compound, symmetry, case, functional, result
Hf₄BN₃, R3̄m, spin-orbit: if heavy, "Eliashberg theory (on r2SCAN's linear response, with PBEsol's spin-orbit correction)", "r2SCAN superconducting coherence length in the clean limit, including any spin-orbit correction 79 nm; superconducting gap variation across the Fermi surface (r2SCAN, SOC-corrected where applicable) 76 %; λ × mean-squared phonon energy from r2SCAN (SOC correction included, if any) 973 meV²"
ScHfN2, P4/mmm, spin-orbit: if heavy, "Eliashberg theory (on r2SCAN's linear response, with PBEsol's spin-orbit correction)", "r2SCAN superconducting coherence length in the clean limit, including any spin-orbit correction 1202 nm; λ × mean-squared phonon energy from r2SCAN (SOC correction included, if any) 924 meV²"